Simulation summary

According to HSE06, BaSrAl<sub>4</sub>O<sub>8</sub> (space group #162) has a lattice parameter a of 5.269 Å, a unit-cell parameter c of 7.929 Å, a mass density of 4.014 g/cm^3 and an average nearest-neighbor distance of 1.899 Å.
According to r2SCAN+D3(BJ), Cd2Zn3Se5 (space group I-4m2) (+3.6% biaxial strain in the (001) plane) has a cell volume per atom of 25.2 Å³/atom.